cubic molybdenum (Mo) [Im-3m, #229], complex of an interstitial N atom and a substitutional S_Mo defect, 108-site supercell / RPBE on rescaled r2SCAN geometries (remark: not checked against measurements; the interaction reaches far, so further shells and periodic images may matter) / E_b of the most stable configuration found (E_b > 0 for attraction) 1.001 eV
hexagonal Ru [P6_3/mmc, No. 194], Al-Cl complex (substitutional Al and off-center substitutional Cl on two Ru sites), 96 atoms in the defect-free supercell / PBEsol on rescaled r2SCAN geometries (remark: the same calculation in r2SCAN missed its lab check on indium's pairs in Cu and Ag; may include binding to the vacancy beside Cl; the interaction reaches far, so further shells and periodic images may matter) / E_b of the most stable configuration found (E_b > 0 for attraction) 0.273 eV